Calculated properties

In4GaAlSb6 (C2) was studied in MACE-MPA-0 (machine-learned potential), where its bulk elastic modulus equals 48 GPa.

The point defect Cl(S) (site 2 of 3) in Ag2BiInS4 (Pmn2_1) (12.5% Cl) was studied in r2SCAN, where its calculated widest gap in the density of states around EF equals 1.019 eV and its calculated energy of the lowest unoccupied state relative to the highest occupied state equals 0.000 eV.

The point defect Bi(Te) (site 2 of 2) in RbTe (P-62m) (1 in 18) was studied in r²SCAN+rVV10, where its net spin magnetic moment per cell equals 1 μ_B and its largest atomic spin magnetic moment equals 0.389 μ_B.

Within PBEsol, Fe6Co2PtNi (P4mm) is found to have a lattice constant a of 2.740 Å and a c of 15.36 Å.

The point defect Ge(N) in rocksalt aluminum nitride (1 in 27) was studied in PET-OMat-S (machine-learned potential), where its substitutional energy equals 10.9 eV.

Within PET-OMat-S (machine-learned potential), CaNiSi3 (I4mm) is found to have an arithmetic mean of the Voigt and Reuss shear moduli of 46.75 GPa, a Young's modulus (Voigt–Reuss–Hill average) of 120.4 GPa, a C11 of 128.5 GPa, a C12 of 72.65 GPa, a C13 of 69.33 GPa and a C33 of 178.3 GPa.

Within r²SCAN+SOC, the (110) face of LaYGa2 (P4/mmm) (10.2 Å film) (remark: doubtful: it includes the strain energy of another functional's geometry) is found to have a surface formation energy of 1.0 J m-2.

Within PET-OMat-S (machine-learned potential), the neutral point defect Ti(As) in BaTiAs2O8 (P-3) (36-atom cell, from the pure elements) is found to have an energy of formation of -3.7 eV.

Within r²SCAN-L, the point defect Pt(Si) (site 1 of 2) in silica (P2_12_12_1) (12.5% Pt) is found to have a net spin magnetic moment per cell of 2 μ_B and a largest atomic spin magnetic moment of 0.873 μ_B.

Within LDA, Zr substituting for Al in NiAs-type AlAs (P63/mmc) (1 in 18) (remark: doubtful: it includes the strain energy of another functional's geometry) is found to have a substitutional energy of -1.3 eV.

HNiOCl (P6_3mc) was studied in r²SCAN+rVV10, where its heat of formation equals -1.1 eV atom⁻¹.

H substituting for O in KTlO2 (R-3m) (1 in 26) was studied in WC (remark: doubtful: it includes the strain energy of another functional's geometry), where its substitutional energy equals 2.9 eV.